Simulation summary

We ran r2SCAN meta-GGA on the complex formed by beryllium incorporated on the aluminum sublattice and the nitrogen vacancy (Be_Al–V_N) in 2H-AlN (charge 0, atom: N with 1 Be at 1.71 Å and 3 Al at 1.88 Å, 1.7 Å from the defect) (remark: the vacancy's electrons may be shared out unevenly) and found that its net Bader charge on N in the ground state is -2.42 e and its change in N Bader charge relative to the perfect crystal is -0.02 e.
When the complex formed by a boron-on-nitrogen antisite defect and carbon incorporated on the nitrogen sublattice (B_N–C_N) in hexagonal BN (defect charge +3, lattice constants taken from experiment) is calculated with r2SCAN meta-GGA, the N Bader charge averaged over 2 atoms located 3.1 Å from the center of the defect is -2.21 e, the Q_B (Bader, single atom at r = 3.3 Å from the defect centre) is 2.20 e, the Q_B (Bader, single atom at r = 3.5 Å from the defect centre) is 2.20 e and the Q_N (Bader, single atom at r = 3.9 Å from the defect centre) is -2.22 e.
When an N atom (in C6H19N3OTa; bonded to 2 C and Ta; accepting an H bond from O; one of 2 alike) of the adsorbed product of the step O-Ta(NMe2)4* + H2O → O-Ta(NMe2)3(OH)* + HNMe2 (earlier: Ta(NMe2)5 binds at O-H and loses NMe2 as HNMe2) on hydroxylated hexagonal La₂O₃(0001) with a surface OH concentration of 10.0 × 10¹⁴ cm⁻² (adsorbed at a surface density of 0.83 × 10¹⁴ per cm²) is calculated with r2SCAN on r2SCAN+rVV10 geometries (remark: one of several forms of this termination; the surface is metastable, as it has a lower form; the product may have lower forms; a little less sure, as it converged slowly), the atoms-in-molecules (AIM) charge on N with the core vacancy present and its charge counted is -1.21 e and the Bader electrons gained by the adsorbate upon core-hole creation (overestimates the charge transfer) is 0.17.
We ran r2SCAN meta-GGA on an additional N atom in a-Ru₈₀P₂₀ (strongest binding site in one cell, Ru neighbor distances 1.91/1.91/1.95/1.99 Å) (remark: a learned potential made the glass) and found that its Bader charge QB of nitrogen is -0.94 e, its approximate partial volume of N is 6.1 Å3 and its largest displacement magnitude among host atoms (on Ru) is 0.54 Å.
We ran r2SCAN meta-GGA on an extra N atom in amorphous W64B20N16 (in one cell, at the most stable site, with nearby atoms W 2.04, W 2.08, W 2.08, W 2.26, W 2.32 Å away) (remark: a most stable site has a host atom moved to another place, and a lower one may have been missed; a learned potential made the glass) and found that its Bader charge QB of nitrogen is -1.45 e, its approximate partial volume of N is 0.8 Å3 and its largest displacement magnitude among host atoms (on B) is 4.00 Å.
We ran r2SCAN on r2SCAN+rVV10 geometries on an N atom (in NH; bonded to H, and to N of the surface; accepting an H bond from N) of reacted atomic N (turned into NH (with H from the slab, on N)) on (0001) surface of β-Si₃N₄ with NH₂ and NH coverages of 6.0 and 6.0 nm⁻² (adsorbed at a surface density of 0.67 × 10¹⁴ per cm²) (remark: other products may be lower; less sure, as electrons probably drifted into a level that the hole pulls down) and found that its atoms-in-molecules (AIM) charge on N with the core vacancy present and its charge counted is -0.71 e, its local spin moment ms(N) with the core hole present is 0.13 μB and its Bader electrons gained by the adsorbate upon core-hole creation (overestimates the charge transfer) is 0.91.
We ran r2SCAN meta-GGA on an N atom (bonded to 3 Ti at 2.07 to 2.24 Å and 2 Hf at 2.09 to 2.23 Å; 0.0 Å from the defect's centre; 1.5 Å outside the electrode's outer plane that the polarization points towards) at an O vacancy (1.5 Å outside the electrode's outer plane that the polarization points towards) in a stack of orthorhombic Hf0.5Zr0.5O2 between TiN(111) electrodes with 5.6 more O per nm² (remark: one small model of the interface; the oxide has a head-to-head domain wall; includes a wider rearrangement of the stack; atoms move off their sites) and found that its ground-state net Bader charge on the nitrogen atom is -1.85 e.
We ran r2SCAN on r2SCAN+rVV10 geometries on a surface N atom (bonded to 3 Ga, and to C of the adsorbate; level with the adsorbate-free surface's top heavy atom) beside intact adsorbed CO on clean GaN(101̄0) (adsorbed at a surface density of 1.01 × 10¹⁴ per cm²) and found that its net Bader charge of the nitrogen atom in the ground state is -1.52 e and its atoms-in-molecules (AIM) charge on N with the core vacancy present and its charge counted is -1.31 e.
When an N atom (in C6H18HfN3; bonded to 2 C and Hf, and to Ti of the surface; one of 2 alike) of reacted Hf(NMe2)4 (split into C6H18HfN3 (on O and Ti) and C2H6N (on Ti)) on bare rutile TiO2(110) (coverage 0.87 per nm²) is calculated with r2SCAN on r2SCAN+rVV10 geometries (remark: other products may be lower), the net Bader charge of the nitrogen atom in the ground state is -1.30 e, the atoms-in-molecules (AIM) charge on N with the core vacancy present and its charge counted is -1.21 e, the Bader electrons gained by the adsorbate upon core-hole creation (overestimates the charge transfer) is 0.28 and the initial-state ΔBE(N 1s) range across like atoms (max − min) is 0.06 eV.
When a surface N atom (bonded to 4 Ta, and to Zr of the adsorbate; 0.3 Å above the adsorbate-free surface's top heavy atom) beside intact adsorbed ZrCp(NMe2)3 on TaN(100) (cubic, clean, distorted) (adsorbed at a surface density of 0.65 × 10¹⁴ per cm²) is calculated with r2SCAN on r2SCAN+rVV10 geometries (remark: the thin slab distorts; the surface is metastable, as it has a lower form), the net Bader charge of the nitrogen atom in the ground state is -1.66 e and the atoms-in-molecules (AIM) charge on N with the core vacancy present and its charge counted is -1.41 e.
When an N atom (bonded to 2 C and W, and to Ru of the surface) of intact adsorbed W(NtBu)2(NMe2)2 on clean Ru(0001) (adsorbed at a surface density of 0.63 × 10¹⁴ per cm²) is calculated with r2SCAN on r2SCAN+rVV10 geometries (remark: partly dissociated, with a bond stretched by over 18%; at best metastable, as a reacted form is lower), the net Bader charge of the nitrogen atom in the ground state is -1.15 e, the atoms-in-molecules (AIM) charge on N with the core vacancy present and its charge counted is -1.16 e and the Bader electrons gained by the adsorbate upon core-hole creation (overestimates the charge transfer) is 0.70.
When a nitrogen interstitial (Nᵢ) in cubic Ta in Im3̄m, no. 229 (ground-state configuration, N adjacent to 6 Ta) is calculated with r2SCAN meta-GGA, the QTAIM atomic charge q(N) is -1.78 e and the QTAIM atomic basin volume of N is 9.6 Å3.